Computed values

r²SCAN+rVV10 predicts that the band of the bend of OH bonded to Si and Sn (one mode per cell) at the reacting site after the step Sn-O-H* + HfCl4 → Sn-O-HfCl3* + HCl (earlier: SnCl4 binds at O-H and loses Cl as HCl, then H2O replaces the grafted group's Cl with OH, releasing HCl (three times)) on α-cristobalite SiO$_2$(101) with a single-silanol density of 4.9 nm⁻² (cell area 1.6 nm²) (remark: not checked against measurements; the product may have lower forms) has an infrared intensity I$_⊥$ (per cell, field perpendicular to the surface plane) of 100 km/mol.